First-principles data

With DFT-r2SCAN, we obtain for LiCuBeAl2S5 (space group P21) a magnetic moment of 0.00 μB/atom. Calculations on Al15Ti8IrO40 (space group Pm, #6) with DFT-HSE06 yield a magnetic moment of 0.00 μB/atom. With r²SCAN+rVV10, we obtain for PtGeTe (space group Pca21, #29) a magnetic moment of 0.00 μB/atom. With DFT-r2SCAN, we obtain for V2O5 (space group P4) a magnetic moment of 0.00 μB/atom. Calculations on AgSi2P3 (space group Cmc21, #36) with r²SCAN+rVV10 yield a magnetic moment of 0.00 μB/atom. With r²SCAN+rVV10, we obtain for MnHfVO8 (space group P-1, #2) a magnetic moment of 0.00 μB/atom. Calculations on MnAl2B (space group Cmcm, #63) with DFT-r2SCAN yield a magnetic moment of 0.00 μB/atom. Calculations on ordered Hg0.2Cd0.8S (space group R3m, #160) with HSE06+D3 yield a magnetic moment of 0.00 μB/atom. Calculations on Ca4SnSe5 (space group I4/m, #87) with r²SCAN+rVV10 yield a magnetic moment of 0.00 μB/atom. Calculations on Ba4LaBiSe4 (space group I4/m, #87) with DFT-r2SCAN yield a magnetic moment of 0.00 μB/atom. Calculations on BaLaZr3Os2SnS (space group P4/nmm, #129) with DFT-r2SCAN (remark: the magnetic order is undecided) yield a magnetic moment of 0.01 μB/atom. Calculations on luzonite-type Ga0.75Al0.25As with DFT-r2SCAN yield a magnetic moment of 0.00 μB/atom.